DFT results

## CsYP4O12 (space group P2_1/c, #14)
r²SCAN results
valence-band separation Ev1 − Ev2: 0.00 eV

## ordered W0.75Mo0.25Se0.5S1.5 (space group P-6m2, #187)
r2SCAN+rVV10 results
valence-band separation Ev1 − Ev2: 0.05 eV

## Tb4Si3S12 (space group P2_1/c, #14)
r²SCAN results
valence-band separation Ev1 − Ev2: 0.00 eV

## Ag5SbS4 (space group Immm, #71)
r²SCAN results
valence-band separation Ev1 − Ev2: 0.81 eV

## SrHfSi2O7 (space group C2, #5)
r²SCAN results
valence-band separation Ev1 − Ev2: 0.13 eV

## Li3GaP2 (space group Ibam, #72)
r²SCAN results
valence-band separation Ev1 − Ev2: 0.00 eV

## PmRhTeO6 (space group P-31c, #163)
r²SCAN results
valence-band separation Ev1 − Ev2: 0.00 eV

## ordered Na1.5Li0.5BeH4 (space group P-3m1, #164)
r²SCAN results
valence-band separation Ev1 − Ev2: 0.40 eV

## C10H14NO5P (space group P2_1, #4)
r2SCAN+rVV10 results
valence-band separation Ev1 − Ev2: 0.00 eV

## W3Te2Se4 (space group P-6m2)
r2SCAN+rVV10 results
valence-band separation Ev1 − Ev2: 0.62 eV

## Sr3BiP (space group P2_1/c, #14)
r2SCAN+rVV10 results
valence-band separation Ev1 − Ev2: 0.03 eV

## NaSr2InBr6 (space group R3)
r2SCAN+rVV10 results
valence-band separation Ev1 − Ev2: 1.40 eV

## SrMgAsF (space group P4/nmm, #129)
r²SCAN results
valence-band separation Ev1 − Ev2: 0.00 eV

## (NH4)2PdCl6 (space group Fm-3m)
r2SCAN+rVV10 results
valence-band separation Ev1 − Ev2: 0.00 eV

## C11H16N2O5S (space group P-1, #2)
r2SCAN+rVV10 results
valence-band separation Ev1 − Ev2: 0.02 eV

## C10H4Cl2N4S4 (space group P2_1/c, #14)
r2SCAN+rVV10 results
valence-band separation Ev1 − Ev2: 0.00 eV

## CuNbS2 (space group P63/mmc)
r²SCAN results
valence-band separation Ev1 − Ev2: 0.00 eV

## YAlS3 (space group Pnma)
r²SCAN results
valence-band separation Ev1 − Ev2: 0.05 eV

## Zr2TiSnO8 (space group P2, #3)
r²SCAN results
valence-band separation Ev1 − Ev2: 0.08 eV

## Tl2ThCl6 (space group P2_1/c, #14)
r2SCAN+rVV10 results
valence-band separation Ev1 − Ev2: 0.00 eV

## ordered Sn0.5Ge0.5O2 (space group I4_1md, #109)
r²SCAN results
valence-band separation Ev1 − Ev2: 0.63 eV

## TbPaGe2O8 (space group I-4m2, #119)
r²SCAN results
valence-band separation Ev1 − Ev2: 0.00 eV

## ordered Cs0.5Rb0.5BCl4 (space group P-3, #147)
r2SCAN+rVV10 results
valence-band separation Ev1 − Ev2: 0.00 eV

## RTP (RbTiO(PO4))
r²SCAN results
valence-band separation Ev1 − Ev2: 0.00 eV

## C25H20Cl4O8S4Si (space group I-4, #82)
r2SCAN+rVV10 results
valence-band separation Ev1 − Ev2: 0.00 eV

## BaPdP (space group P2_1/c, #14)
r2SCAN+rVV10 results
valence-band separation Ev1 − Ev2: 0.13 eV

## Rb3TlIn2O6 (space group C2/m)
r²SCAN results
valence-band separation Ev1 − Ev2: 0.00 eV

## Tl2Ag2HfSe4 (space group C2/m, #12)
r2SCAN+rVV10 results
valence-band separation Ev1 − Ev2: 0.15 eV

## Cs2NaErCl6 (space group Fm-3m, #225)
r2SCAN+rVV10 results
valence-band separation Ev1 − Ev2: 0.00 eV

## Na2Pb2USe6 (space group C2/m, #12)
r2SCAN+rVV10 results
valence-band separation Ev1 − Ev2: 0.36 eV

## Rb2NaLuI6 (space group Fm-3m, #225)
r2SCAN+rVV10 results
valence-band separation Ev1 − Ev2: 0.00 eV

## KLiPdF6 (space group P312, #149)
r²SCAN results
valence-band separation Ev1 − Ev2: 0.00 eV